{"formula": "monoclinic polymorph of HfO2 (space group P21/c)", "case": "-2% biaxial strain relative to the polar phase's (101) plane, lowest-energy orientation for this phase", "xc": "r²SCAN+rVV10", "remark": "the monoclinic phase is strongly distorted", "effective CN of Hf": 6.2, "mean interatomic distance from Hf to its bonded neighbors [angstrom]": 2.103, "effective CN of O": 3.1, "mean interatomic distance from O to its bonded neighbors [angstrom]": 2.107}
{"formula": "polar orthorhombic Hf0.5Zr0.5O2 (space group Pca2₁)", "case": "(011) growth plane, +2% biaxial strain, disorder represented by a single quasi-random Hf16Zr16O64 supercell", "xc": "r²SCAN+rVV10", "effective CN of Hf": 6.6, "mean interatomic distance from Hf to its bonded neighbors [angstrom]": 2.142, "effective CN of Zr": 6.6, "mean interatomic distance from Zr to its bonded neighbors [angstrom]": 2.154, "effective CN of O": 3.4, "mean interatomic distance from O to its bonded neighbors [angstrom]": 2.148}